Simulation summary

gas-phase reaction Ir(Me-amd)(cod) → Ir(cod) + Me-amd, Me-amd: N,N'-dimethylacetamidinato, cod: 1,5-cyclooctadiene; a collision-limit estimate on CCSD(T)//PBE0-D3(BJ) (remark: not checked against measurements; the program warned about an electronic state); log₁₀ of the upper-bound high-pressure-limit rate coefficient in s⁻¹ at 200 °C -33.3; log₁₀ of the upper-bound high-pressure-limit rate coefficient in s⁻¹ at 300 °C -23.9; log₁₀ of the upper-bound high-pressure-limit rate coefficient in s⁻¹ at 400 °C -17.2